Experiment gives Ca(OH)2 (P-3m1) a formation enthalpy of -986.09 kJ/mol, or -2.044 eV/atom (single crystal, 298.15 K, solution calorimetry). With GGA-PBE, we obtain for slaked lime (Ca(OH)2) (space group Pnma) a formation energy from the elements of -1.86 eV/atom.